DFT results

We ran r2SCAN meta-GGA on an isolated Ca impurity in CaY15Si16 (space group Cmm2, No. 35) and found that its dopant solution energy is -0.83 eV, its dopant solution energy at the solubility limit is 0.20 eV, its dopant relaxation volume is 2.6 Å3 and its Eb (solute–vacancy) is 0.09 eV.

When an isolated Cr impurity in La27CrIr17 (space group P1, No. 1) is calculated with r2SCAN meta-GGA (remark: with the Cr on La), the dopant solution energy is 0.29 eV, the dopant solution energy at the solubility limit is 0.29 eV, the dopant relaxation volume is -4.7 Å3 and the Eb (solute–vacancy) is -0.06 eV.

We ran r2SCAN meta-GGA on a dilute W solute in V47WN24 (space group Cm) and found that its dopant solution energy is 0.85 eV, its dopant solution energy at the solubility limit is 0.85 eV, its dopant relaxation volume is 3.2 Å3 and its Eb (solute–vacancy) is 0.54 eV.

We ran r2SCAN meta-GGA on an isolated V impurity in Ta24VW7 (space group Fmmm, No. 69) and found that its dopant solution energy is 0.11 eV, its dopant solution energy at the solubility limit is 0.37 eV, its dopant relaxation volume is -1.1 Å3 and its Eb (solute–vacancy) is 0.08 eV.